Computed values

| formula | symmetry | system | theory | remark | result |
|---|---|---|---|---|---|
| wurtzite ZnO | P63mc | interstitial Cr, in the lowest form on its migration path | HSE06 | the supercell may bias an open shell's anisotropy; not checked against measurements | lowest principal value of the elastic dipole (positive if it expands the crystal) (charge +3, Fermi level at the valence band top) 10.4 eV; middle principal value of the elastic dipole (positive if it expands the crystal) (charge +3, Fermi level at the valence band top) 18.3 eV; highest principal value of the elastic dipole (positive if it expands the crystal) (charge +3, Fermi level at the valence band top) 18.3 eV |
| AlN | - | gold interstitial (Au(i)), at the lowest point of the migration energy curve | r2SCAN | not checked against measurements | lowest principal value of the elastic dipole (positive if it expands the crystal) (charge +1, Fermi level at the valence band top) 16.6 eV; middle principal value of the elastic dipole (positive if it expands the crystal) (charge +1, Fermi level at the valence band top) 20.5 eV; highest principal value of the elastic dipole (positive if it expands the crystal) (charge +1, Fermi level at the valence band top) 40.2 eV |
| Si | - | complex formed by substitutional boron and an oxygen interstitial (B(Si)–O(i)), most stable geometry for each charge state | DD-r2SCAN | - | lowest principal value of the elastic dipole (positive if it expands the crystal) (charge -1, Fermi level at the valence band top) -9.3 eV; middle principal value of the elastic dipole (positive if it expands the crystal) (charge -1, Fermi level at the valence band top) -8.6 eV; highest principal value of the elastic dipole (positive if it expands the crystal) (charge -1, Fermi level at the valence band top) 6.6 eV |
| bixbyite In2O3 | Ia-3 | cobalt substituting for indium (Co(In)), most stable geometry for each charge state | r2SCAN | the supercell may bias an open shell's anisotropy; not checked against measurements | lowest principal value of the elastic dipole (positive if it expands the crystal) (charge +1, Fermi level at the valence band top) -13.4 eV; middle principal value of the elastic dipole (positive if it expands the crystal) (charge +1, Fermi level at the valence band top) -13.4 eV; highest principal value of the elastic dipole (positive if it expands the crystal) (charge +1, Fermi level at the valence band top) -10.4 eV |
| β-Ga2O3 | C2/m | argon interstitial (Ar(i)), at the lowest point of the migration energy curve | r2SCAN | not checked against measurements | lowest principal value of the elastic dipole (positive if it expands the crystal) (charge 0) 13.8 eV; middle principal value of the elastic dipole (positive if it expands the crystal) (charge 0) 21.0 eV; highest principal value of the elastic dipole (positive if it expands the crystal) (charge 0) 25.6 eV |
| GaInO4Zn | P2/m | nitrogen interstitial (N(i)), ordered cation distribution, stable (not metastable) configuration for each charge state | HSE06 | the supercell may bias an open shell's anisotropy; not checked against measurements | lowest principal value of the elastic dipole (positive if it expands the crystal) (charge +2, Fermi level at the valence band top) 7.2 eV; middle principal value of the elastic dipole (positive if it expands the crystal) (charge +2, Fermi level at the valence band top) 18.8 eV; highest principal value of the elastic dipole (positive if it expands the crystal) (charge +2, Fermi level at the valence band top) 25.8 eV |
| bixbyite O3Y2 | - | silicon interstitial (Si(i)), at the lowest point of the migration energy curve | HSE06 | not checked against measurements | lowest principal value of the elastic dipole (positive if it expands the crystal) (charge +4, Fermi level at the valence band top) 18.6 eV; middle principal value of the elastic dipole (positive if it expands the crystal) (charge +4, Fermi level at the valence band top) 19.9 eV; highest principal value of the elastic dipole (positive if it expands the crystal) (charge +4, Fermi level at the valence band top) 22.9 eV |
| monoclinic HfO2 | P21/c | interstitial N, in its lowest form at each charge | DD-r2SCAN | the supercell may bias an open shell's anisotropy; not checked against measurements | lowest principal value of the elastic dipole (positive if it expands the crystal) (charge +2, Fermi level at the valence band top) 2.5 eV; middle principal value of the elastic dipole (positive if it expands the crystal) (charge +2, Fermi level at the valence band top) 6.5 eV; highest principal value of the elastic dipole (positive if it expands the crystal) (charge +2, Fermi level at the valence band top) 12.0 eV |
| GaN | - | platinum interstitial (Pt(i)), most stable geometry for each charge state | HSE06 | not checked against measurements | lowest principal value of the elastic dipole (positive if it expands the crystal) (charge +1, Fermi level at the valence band top) 25.4 eV; middle principal value of the elastic dipole (positive if it expands the crystal) (charge +1, Fermi level at the valence band top) 27.2 eV; highest principal value of the elastic dipole (positive if it expands the crystal) (charge +1, Fermi level at the valence band top) 33.4 eV |
| monoclinic O2Zr | - | complex formed by germanium substituting for zirconium and a fluorine interstitial (Ge(Zr)–F(i)), most stable geometry for each charge state | HSE06 | not checked against measurements | lowest principal value of the elastic dipole (positive if it expands the crystal) (charge -3, Fermi level at the valence band top) 10.7 eV; middle principal value of the elastic dipole (positive if it expands the crystal) (charge -3, Fermi level at the valence band top) 13.0 eV; highest principal value of the elastic dipole (positive if it expands the crystal) (charge -3, Fermi level at the valence band top) 24.3 eV |
| zincblende BN | - | complex formed by carbon substituting for nitrogen and a vacancy on the boron sublattice (C(N)–V(B)), most stable geometry for each charge state | HSE06 | not checked against measurements | lowest principal value of the elastic dipole (positive if it expands the crystal) (charge -2, Fermi level at the valence band top) -5.7 eV; middle principal value of the elastic dipole (positive if it expands the crystal) (charge -2, Fermi level at the valence band top) 15.0 eV; highest principal value of the elastic dipole (positive if it expands the crystal) (charge -2, Fermi level at the valence band top) 15.0 eV |
| quartz (O2Si) | P3221 | palladium substituting for silicon (Pd(Si)), most stable geometry for each charge state | HSEsol | the supercell may bias an open shell's anisotropy; not checked against measurements | lowest principal value of the elastic dipole (positive if it expands the crystal) (charge -1, Fermi level at the valence band top) 1.4 eV; middle principal value of the elastic dipole (positive if it expands the crystal) (charge -1, Fermi level at the valence band top) 1.8 eV; highest principal value of the elastic dipole (positive if it expands the crystal) (charge -1, Fermi level at the valence band top) 10.0 eV |
| hafnon (HfO4Si) | - | lanthanum substituting for hafnium (La(Hf)), most stable geometry for each charge state | HSEsol | the supercell may bias an open shell's anisotropy; not checked against measurements | lowest principal value of the elastic dipole (positive if it expands the crystal) (charge 0) 24.0 eV; middle principal value of the elastic dipole (positive if it expands the crystal) (charge 0) 27.7 eV; highest principal value of the elastic dipole (positive if it expands the crystal) (charge 0) 31.5 eV |
| 4H-CSi | P63mc | beryllium substituting for silicon (Be(Si)), most stable geometry for each charge state | r2SCAN | not checked against measurements | lowest principal value of the elastic dipole (positive if it expands the crystal) (charge -2, Fermi level at the valence band top) -3.6 eV; middle principal value of the elastic dipole (positive if it expands the crystal) (charge -2, Fermi level at the valence band top) -3.6 eV; highest principal value of the elastic dipole (positive if it expands the crystal) (charge -2, Fermi level at the valence band top) 4.6 eV |
| corundum (Al2O3) | - | manganese substituting for aluminum (Mn(Al)), most stable geometry for each charge state | HSE06 | the supercell may bias an open shell's anisotropy; not checked against measurements | lowest principal value of the elastic dipole (positive if it expands the crystal) (charge -1, Fermi level at the valence band top) 5.8 eV; middle principal value of the elastic dipole (positive if it expands the crystal) (charge -1, Fermi level at the valence band top) 17.3 eV; highest principal value of the elastic dipole (positive if it expands the crystal) (charge -1, Fermi level at the valence band top) 17.3 eV |
| AlAs | - | complex formed by carbon substituting for arsenic and oxygen substituting for arsenic (C(As)–O(As)), most stable geometry for each charge state | r2SCAN | the pair may not be bound; not checked against measurements | lowest principal value of the elastic dipole (positive if it expands the crystal) (charge -2, Fermi level at the valence band top) -30.6 eV; middle principal value of the elastic dipole (positive if it expands the crystal) (charge -2, Fermi level at the valence band top) -27.5 eV; highest principal value of the elastic dipole (positive if it expands the crystal) (charge -2, Fermi level at the valence band top) -14.5 eV |
| θ-TaN | P-6m2 | In on Ta's site | PBEsol | not checked against measurements | lowest principal value of the elastic dipole (positive if it expands the crystal) 8.7 eV; middle principal value of the elastic dipole (positive if it expands the crystal) 8.7 eV; highest principal value of the elastic dipole (positive if it expands the crystal) 12.0 eV |
| ordered Hf0.5Zr0.5O2 | Pc | complex formed by nitrogen substituting for oxygen and a vacancy on the oxygen sublattice (N(O)–V(O)), ordered phase of the alloy, minimum-energy defect configuration at each q | r2SCAN | not checked against measurements | lowest principal value of the elastic dipole (positive if it expands the crystal) (charge +1, Fermi level at the valence band top) -4.4 eV; middle principal value of the elastic dipole (positive if it expands the crystal) (charge +1, Fermi level at the valence band top) 3.7 eV; highest principal value of the elastic dipole (positive if it expands the crystal) (charge +1, Fermi level at the valence band top) 7.3 eV |
| hexagonal La2O3 | - | copper substituting for lanthanum (Cu(La)), most stable geometry for each charge state | HSE06 | not checked against measurements | lowest principal value of the elastic dipole (positive if it expands the crystal) (charge -2, Fermi level at the valence band top) 4.8 eV; middle principal value of the elastic dipole (positive if it expands the crystal) (charge -2, Fermi level at the valence band top) 6.5 eV; highest principal value of the elastic dipole (positive if it expands the crystal) (charge -2, Fermi level at the valence band top) 7.0 eV |
| TeZn | - | hydrogen interstitial (H(i)), at the lowest point of the migration energy curve | HSE06 | a rival form or path lies close; not checked against measurements | lowest principal value of the elastic dipole (positive if it expands the crystal) (charge -1, Fermi level at the valence band top) 0.4 eV; middle principal value of the elastic dipole (positive if it expands the crystal) (charge -1, Fermi level at the valence band top) 1.7 eV; highest principal value of the elastic dipole (positive if it expands the crystal) (charge -1, Fermi level at the valence band top) 2.0 eV |
| wurtzite BeO | P63mc | interstitial H, in its lowest form at each charge | HSE06 | not checked against measurements | lowest principal value of the elastic dipole (positive if it expands the crystal) (charge +1, Fermi level at the valence band top) 3.3 eV; middle principal value of the elastic dipole (positive if it expands the crystal) (charge +1, Fermi level at the valence band top) 3.3 eV; highest principal value of the elastic dipole (positive if it expands the crystal) (charge +1, Fermi level at the valence band top) 12.9 eV |
| rutile O2Sn | P42/mnm | aluminum substituting for tin (Al(Sn)), most stable geometry for each charge state | HSE06 | the supercell may bias an open shell's anisotropy; not checked against measurements | lowest principal value of the elastic dipole (positive if it expands the crystal) (charge +1, Fermi level at the valence band top) -9.2 eV; middle principal value of the elastic dipole (positive if it expands the crystal) (charge +1, Fermi level at the valence band top) -6.8 eV; highest principal value of the elastic dipole (positive if it expands the crystal) (charge +1, Fermi level at the valence band top) -5.2 eV |
| alpha-quartz GeO2 | - | aluminum substituting for germanium (Al(Ge)), most stable geometry for each charge state | DD-r2SCAN | the supercell may bias an open shell's anisotropy; not checked against measurements | lowest principal value of the elastic dipole (positive if it expands the crystal) (charge +1, Fermi level at the valence band top) -0.5 eV; middle principal value of the elastic dipole (positive if it expands the crystal) (charge +1, Fermi level at the valence band top) 0.7 eV; highest principal value of the elastic dipole (positive if it expands the crystal) (charge +1, Fermi level at the valence band top) 2.6 eV |
| Ru | - | complex formed by substitutional nickel and a ruthenium vacancy (Ni(Ru)–V(Ru)), at the lowest point of the migration energy curve | r2SCAN | a rival form or path lies close; the same calculation in PBEsol missed its lab check | lowest principal value of the elastic dipole (positive if it expands the crystal) -14.8 eV; middle principal value of the elastic dipole (positive if it expands the crystal) -14.7 eV; highest principal value of the elastic dipole (positive if it expands the crystal) -10.8 eV |